| formula | space group | system | method | result |
|---|---|---|---|---|
| LaOF (lanthanum oxyfluoride) | P4/nmm | in the PrOF lattice | PBEsol | lowest zone-center optical phonon frequency (negative if imaginary) 110.6 1/cm |
| Bi2SeO6 | Ccce | - | MACE-MPA-0 (machine-learned potential) | incompressibility 135 GPa |